Calculated properties

| crystal | space group | system | theory | result |
|---|---|---|---|---|
| magnesium cobalt titanium oxide (MgCoTi2O6) | R3, no. 146 | under uniaxial strain of +3.6% in the [1-100] direction | rigid-ion Morse (force field) | energy relative to the unstrained cell 9.790 meV/atom; uniaxial stress, positive in tension 7.994 GPa |
| copper zinc oxide (Cu2ZnO4) | I4_1/amd, no. 141 | biaxially strained by -0.5% in the (100) plane | MACE-MPA-0+D3(BJ) (machine-learned potential) | energy relative to the unstrained cell 0.296 meV/atom; mean in-plane stress, positive in tension -0.841 GPa |
| InGa5N6 | Cm | +2% biaxial strain in the (001) plane, other dimensions held | GFN1-xTB (tight binding) | energy relative to the unstrained cell 7.147 meV/atom; mean in-plane stress, positive in tension 4.008 GPa |
| Si2AsP | - | sheet, +4% biaxial strain in its plane | PET-OMAD-S (machine-learned potential) | energy relative to the unstrained cell 27.53 meV/atom; mean in-plane stress, positive in tension 3.313 N/m |
| HfTiSe4 | - | sheet, +4% uniaxial strain along a shortest lattice vector, other dimensions held | PET-OMAD-S (machine-learned potential) | energy relative to the unstrained cell 10.67 meV/atom; uniaxial stress, positive in tension 2.215 N/m |
| Gd-Co compound GdCo5 | P6/mmm, no. 191 | -4.5% strain along [0001], no Poisson relaxation | SevenNet-0 (machine-learned potential) | energy relative to the unstrained cell 23.59 meV/atom; uniaxial stress, positive in tension -12.50 GPa |
| ordered Hf0.5Zr0.5Si0.5Ge0.5O4 | I-4m2, no. 119 | under uniaxial strain of +3% in the [110] direction | PET-OMat-S (machine-learned potential) | energy relative to the unstrained cell 4.602 meV/atom; uniaxial stress, positive in tension 4.301 GPa |
| cupric oxide | P4_2/mmc, no. 131 | biaxially strained by -1.5% in the (001) plane | MACE-MPA-0 (machine-learned potential) | energy relative to the unstrained cell 2.744 meV/atom; mean in-plane stress, positive in tension -2.653 GPa |
| Ca-Mg-Bi compound CaMg2Bi2 | P-3m1, no. 164 | under uniaxial strain of -1.5% in the [11-20] direction | SevenNet-0 (machine-learned potential) | energy relative to the unstrained cell 0.535 meV/atom; uniaxial stress, positive in tension -0.369 GPa |
| Al2CTe | R3m | +3% shear strain between [1-100] and [0001] | DFT (PBEsol) | energy relative to the unstrained cell 0.936 meV/atom; shear stress 0.526 GPa |
| Ti-W compound TiW3 | P2/m, no. 10 | +1.5% strain along [001], no Poisson relaxation | PET-MAD-S 1.6 (machine-learned potential) | energy relative to the unstrained cell 3.648 meV/atom; uniaxial stress, positive in tension 4.835 GPa |
| ordered Ta0.5Nb0.5As0.25P0.75 | Pmm2, no. 25 | under uniaxial strain of -2.4% in the [100] direction | DFT (r2SCAN) | energy relative to the unstrained cell 8.067 meV/atom; uniaxial stress, positive in tension -6.594 GPa |